According to rev-vdW-DF2, a 6-atom indium cluster supported on bare β-Si3N4(0001) (most stable configuration found, no reaction with the surface) (remark: the same calculation in r2SCAN+rVV10 missed its lab check; the surface is metastable, as it has a lower form) has a binding energy per atom against isolated adatoms (positive if bound) of 0.33 eV, an energy to detach one atom as an isolated adatom of 0.79 eV, a binding energy per atom against free atoms (positive if bound) of 3.23 eV, an energy to split into adsorbed clusters of 4 and 2 atoms of 0.74 eV and an energy to split into adsorbed clusters of 3 and 3 atoms of 1.83 eV.
At the r²SCAN+rVV10 level, a 2-atom Zn cluster on Mo(110) (lowest form found, unreacted with the surface) (remark: this method missed its lab check) shows a binding energy per atom against isolated adatoms (positive if bound) of 0.11 eV, an energy to detach one atom as an isolated adatom of 0.22 eV, an energy per atom relative to the bulk metal of -0.33 eV and a binding energy per atom against free atoms (positive if bound) of 2.02 eV.
According to RPBE, Mo_4/IrO2(110) (clean surface) (most stable configuration found, no reaction with the surface) (remark: the same calculation in r2SCAN+rVV10 missed its lab check; may include a change of the surface itself; rests on an intact structure that is metastable against reacting with the surface; the thin slab distorts) has a binding energy per atom against isolated adatoms (positive if bound) of 0.52 eV, an energy to detach one atom as an isolated adatom of 0.81 eV, an energy per atom relative to the bulk metal of 0.81 eV, a binding energy per atom against free atoms (positive if bound) of 4.84 eV and an energy to split into adsorbed clusters of 2 and 2 atoms of 0.20 eV.
According to PBEsol, a 5-atom W nanocluster on the hydroxylated α-Al2O3(0001) surface carrying 15.3 bridging OH per nm² (most stable configuration found, no reaction with the surface) (remark: the same calculation in r2SCAN+rVV10 missed its lab check; the intact adatom is only metastable; rests on an intact structure that is metastable against reacting with the surface) has a binding energy per atom against isolated adatoms (positive if bound) of 4.35 eV.
According to r²SCAN+rVV10, Zn_6 adsorbed on TMS-functionalized α-cristobalite SiO2(101) (2.4 O-TMS and 2.4 OH groups per nm²) (most stable configuration found, no reaction with the surface) (remark: this method missed its lab check; an atom lies within the surface; may include a change of the surface itself; includes the cost of raising sunken adatoms to the surface) has a binding energy per atom against isolated adatoms (positive if bound) of 0.26 eV and an energy to detach one atom as an isolated adatom of 0.33 eV.
According to HSE06+D3(BJ)//r²SCAN+rVV10, a cluster of 4 Sb atoms on a MoTe2 monolayer (most stable configuration found, no reaction with the surface) (remark: the same calculation in r2SCAN+rVV10 missed its lab check) has a binding energy per atom against isolated adatoms (positive if bound) of 1.90 eV, a binding energy per atom against free atoms (positive if bound) of 2.58 eV and an energy to split into adsorbed clusters of 2 and 2 atoms of 3.12 eV.
At the rev-vdW-DF2 level, a cluster of 3 Nb atoms on a WSe2 monolayer (most stable configuration found, no reaction with the surface) (remark: the same calculation in r2SCAN+rVV10 missed its lab check; the intact adatom is only metastable; a cluster changed between flat and heaped in this method) shows a binding energy per atom against isolated adatoms (positive if bound) of 2.11 eV and an energy to detach one atom as an isolated adatom of 3.59 eV.
At the PBEsol level, Mn_2 cluster on Ru(0001) fully covered with H occupying the fcc hollow sites (most stable configuration found, no reaction with the surface) (remark: the same calculation in r2SCAN+rVV10 missed its lab check; rests on an intact structure that is metastable against reacting with the surface) shows a binding energy per atom against isolated adatoms (positive if bound) of 0.20 eV, an energy to detach one atom as an isolated adatom of 0.40 eV and a binding energy per atom against free atoms (positive if bound) of 3.22 eV.
At the rev-vdW-DF2 level, Co_6 on clean rutile TiO2(110) (most stable configuration found, no reaction with the surface) (remark: the same calculation in r2SCAN+rVV10 missed its lab check; an atom lies within the surface; includes the cost of raising sunken adatoms to the surface; another search's cluster is lower in this method; depends on the slab's thickness) shows a binding energy per atom against isolated adatoms (positive if bound) of 0.26 eV and an energy to detach one atom as an isolated adatom of 0.36 eV.
According to r²SCAN+rVV10, Mg_4/MgO(100) (clean surface) (most stable configuration found, no reaction with the surface) (remark: this method missed its lab check; a larger cell may hold a lower, longer shape) has a binding energy per atom against isolated adatoms (positive if bound) of 0.26 eV, an energy to detach one atom as an isolated adatom of 0.59 eV, an energy per atom relative to the bulk metal of 1.01 eV, a binding energy per atom against free atoms (positive if bound) of 0.81 eV and an energy to split into adsorbed clusters of 2 and 2 atoms of 0.92 eV.
At the PBEsol level, a 2-atom Sn cluster on TiN(111), with a full layer of F in the places of the next N (lowest form found, unreacted with the surface) (remark: the same calculation in r2SCAN+rVV10 missed its lab check; rests on an intact structure that is metastable against reacting with the surface; an idealized termination) shows a binding energy per atom against isolated adatoms (positive if bound) of 1.17 eV and an energy to detach one atom as an isolated adatom of 2.34 eV.
At the HSE06+D3(BJ)//r²SCAN+rVV10 level, a 2-atom aluminum cluster supported on monolayer HfS2 in the 1T phase (most stable configuration found, no reaction with the surface) (remark: the same calculation in r2SCAN+rVV10 missed its lab check; the program warned about an electronic state) shows a binding energy per atom against isolated adatoms (positive if bound) of -0.04 eV, an energy to detach one atom as an isolated adatom of -0.09 eV and a binding energy per atom against free atoms (positive if bound) of 2.35 eV.
According to PBEsol, Nb_4 cluster on the clean Ta-terminated θ-TaN(0001) surface (most stable configuration found, no reaction with the surface) (remark: the same calculation in r2SCAN+rVV10 missed its lab check) has a binding energy per atom against isolated adatoms (positive if bound) of 0.70 eV, an energy to detach one atom as an isolated adatom of 0.98 eV, an energy per atom relative to the bulk metal of 0.40 eV and an energy to split into adsorbed clusters of 2 and 2 atoms of 0.49 eV.
According to rev-vdW-DF2, a cluster of 5 magnesium atoms on hydroxylated monoclinic HfO2(-111) with 2.3 terminal OH per nm² and 2.3 bridging OH per nm² (most stable configuration found, no reaction with the surface) (remark: the same calculation in r2SCAN+rVV10 missed its lab check) has a binding energy per atom against isolated adatoms (positive if bound) of 0.26 eV, an energy per atom relative to the bulk metal of 0.54 eV, a binding energy per atom against free atoms (positive if bound) of 0.83 eV and an energy to split into adsorbed clusters of 3 and 2 atoms of 0.33 eV.
According to r²SCAN+rVV10, Mn5 cluster on Ag(111) (most stable configuration found, no reaction with the surface) (remark: this method missed its lab check) has a binding energy per atom against isolated adatoms (positive if bound) of 0.48 eV, an energy to detach one atom as an isolated adatom of 0.77 eV, a binding energy per atom against free atoms (positive if bound) of 2.50 eV and an energy to split into adsorbed clusters of 3 and 2 atoms of 1.13 eV.
According to PBEsol, Nb5 cluster on Ti(0001) (most stable configuration found, no reaction with the surface) (remark: the same calculation in r2SCAN+rVV10 missed its lab check; the program warned about an electronic state; the slab's magnetism may be an artefact) has a binding energy per atom against isolated adatoms (positive if bound) of 0.91 eV, an energy to detach one atom as an isolated adatom of 1.09 eV, an energy per atom relative to the bulk metal of 0.68 eV, a binding energy per atom against free atoms (positive if bound) of 7.03 eV and an energy to split into adsorbed clusters of 3 and 2 atoms of 1.03 eV.
At the RPBE level, Re_2 adsorbed on pristine CoSi2(111) with an outermost Si-Co-Si trilayer (most stable configuration found, no reaction with the surface) (remark: the same calculation in r2SCAN+rVV10 missed its lab check; rests on an intact structure that is metastable against reacting with the surface) shows a binding energy per atom against isolated adatoms (positive if bound) of -1.54 eV, an energy to detach one atom as an isolated adatom of -3.09 eV, an energy per atom relative to the bulk metal of 2.19 eV and a binding energy per atom against free atoms (positive if bound) of 4.86 eV.
At the PBEsol level, Re4 cluster on Rh(111) (most stable configuration found, no reaction with the surface) (remark: the same calculation in r2SCAN+rVV10 missed its lab check) shows a binding energy per atom against isolated adatoms (positive if bound) of 1.02 eV, an energy to detach one atom as an isolated adatom of 1.42 eV, an energy per atom relative to the bulk metal of 1.68 eV, a binding energy per atom against free atoms (positive if bound) of 7.11 eV and an energy to split into adsorbed clusters of 2 and 2 atoms of 2.33 eV.
At the r²SCAN+rVV10 level, a cluster of 2 Nb atoms on adsorbate-free Si(100) in the p(2×2) buckled-dimer reconstruction (most stable configuration found, no reaction with the surface) (remark: this method missed its lab check; may include a change of the surface itself; the intact adatom is only metastable; rests on an intact structure that is metastable against reacting with the surface) shows a binding energy per atom against isolated adatoms (positive if bound) of 0.03 eV and an energy to detach one atom as an isolated adatom of 0.06 eV.
At the r²SCAN+rVV10 level, Mg_2/TiC(100) (clean surface) (most stable configuration found, no reaction with the surface) (remark: this method missed its lab check) shows a binding energy per atom against isolated adatoms (positive if bound) of 0.26 eV, an energy to detach one atom as an isolated adatom of 0.52 eV, an energy per atom relative to the bulk metal of 0.39 eV and a binding energy per atom against free atoms (positive if bound) of 1.43 eV.
According to RPBE, a 5-atom rhenium cluster supported on bare β-Mo2N(001) (most stable configuration found, no reaction with the surface) (remark: the same calculation in r2SCAN+rVV10 missed its lab check; rests on an intact structure that is metastable against reacting with the surface) has a binding energy per atom against isolated adatoms (positive if bound) of 1.20 eV, an energy to detach one atom as an isolated adatom of 2.42 eV, an energy per atom relative to the bulk metal of 1.56 eV and a binding energy per atom against free atoms (positive if bound) of 5.49 eV.
According to HSE06+D3(BJ)//r²SCAN+rVV10, a cluster of 4 Sn atoms on a WS2 monolayer (most stable configuration found, no reaction with the surface) (remark: the same calculation in r2SCAN+rVV10 missed its lab check; the flat form isn't level) has a binding energy per atom against isolated adatoms (positive if bound) of 1.45 eV, a binding energy per atom against free atoms (positive if bound) of 2.65 eV and an energy to split into adsorbed clusters of 2 and 2 atoms of 2.41 eV.
At the HSE06+D3(BJ)//r²SCAN+rVV10 level, a cluster of 4 Zn atoms on a MoSe2 monolayer (most stable configuration found, no reaction with the surface) (remark: the same calculation in r2SCAN+rVV10 missed its lab check) shows a binding energy per atom against isolated adatoms (positive if bound) of 0.07 eV, a binding energy per atom against free atoms (positive if bound) of 0.51 eV and an energy to split into adsorbed clusters of 2 and 2 atoms of 0.49 eV.
According to HSE06+D3(BJ)//r²SCAN+rVV10, a cluster of 2 Zn atoms on adsorbate-free Ge(100) in the p(2×2) buckled-dimer reconstruction (most stable configuration found, no reaction with the surface) (remark: the same calculation in r2SCAN+rVV10 missed its lab check; may include a change of the surface itself) has a binding energy per atom against isolated adatoms (positive if bound) of 0.13 eV, an energy to detach one atom as an isolated adatom of 0.25 eV and a binding energy per atom against free atoms (positive if bound) of 1.22 eV.